{"formula": "Ba8AuAg3", "sg": "#166", "case": "neutral V(Ba) defect (next to 3 Ag), 24 atoms per supercell, pure elements as reference", "xc": "r2SCAN+SOC", "remark": "doubtful: it includes the strain energy of another functional's geometry", "formation energy E_f [eV]": 1.4}
{"formula": "CaNi2Cu4", "sg": "I4/mmm", "case": "(101) surface, 11.3 Å film", "xc": "HSE12", "remark": "doubtful: it includes the strain energy of another functional's geometry", "surface energy per unit area [J/m2]": 1.4}
{"formula": "TiNbVSn", "sg": "#216", "case": "(110) slab, 6.8 Å thick", "xc": "DFT (PBEsol)", "surface energy per unit area [J/m2]": 2.0}
{"formula": "Sr2Ag", "sg": "#140", "case": "(101) slab, 10.5 Å thick", "xc": "r2SCAN meta-GGA", "work function φ [eV]": 2.6}
{"formula": "Ta3Al", "case": "film with its surfaces parallel to the (010) planes, film thickness ~10 Å, plane indexed on the ordered lattice, In replacing the outermost Al atoms", "xc": "DFT (PBEsol)", "calculated energy gap [eV]": 0.0}
{"formula": "RuTlF6", "sg": "#166", "case": "(11-20) slab, 15.5 Å thick", "xc": "HISS", "electron affinity (EA) [eV]": 6.4}
{"formula": "HfZrMoRh", "sg": "#216", "case": "neutral Rh(Zr) defect, 32-atom supercell", "xc": "SCAN+rVV10", "electronic DOS in a window of about ±0.4 eV centered on the Fermi energy [states/eV per atom]": 0.659}
{"formula": "Ca3Ga2Ge2", "sg": "#71", "xc": "DFT (PBEsol)", "calculated energy gap [eV]": 0.0}
{"formula": "MgMo4Ir5", "sg": "#123", "case": "(110) slab, 7.8 Å thick", "xc": "SOGGA", "work function φ [eV]": 4.7}
{"formula": "FePt", "sg": "#51", "case": "neutral V(Pt) defect, 32-atom supercell", "xc": "r2SCAN meta-GGA", "average outward relaxation of the first-neighbor shell around the defect [angstrom]": -0.023, "maximum host-atom displacement Δr_max [angstrom]": 0.130}
{"formula": "HfSe", "sg": "I41md", "case": "(100) surface, 5.3 Å film", "xc": "r2SCAN+rVV10", "surface energy per unit area [J/m2]": 1.7}
{"formula": "Ti4N", "sg": "#65", "case": "F(N) defect, sublattice concentration 1/6", "xc": "r2SCAN meta-GGA", "substitution energy E_sub [eV]": 0.1}
{"formula": "Zr15C10N2O3", "sg": "Cm", "case": "close pair", "xc": "MACE-MPA-0 (machine-learned potential)", "pairwise interaction energy ΔE_int (positive = repulsive) [eV]": 0.255}
{"formula": "Ta2Ti3Ru7", "sg": "#156", "xc": "DFT (PBEsol)", "remark": "doubtful: the cell and its end members may not have kept one structure", "mixing enthalpy with respect to P-3m1 Ti5Ru7 and P-3m1 Ta5Ru7 [meV/atom]": -10.85}
{"formula": "Sc2Ta3C4", "sg": "#12", "case": "(001) slab, 13.7 Å thick", "xc": "HSE06 hybrid DFT", "calculated energy gap [eV]": 0.0}
{"formula": "Zr2Ti2CrN5", "sg": "#139", "case": "(110) slab, 6.6 Å thick", "xc": "r2SCAN meta-GGA", "magnetic moment per atom [μB/atom]": 0.3}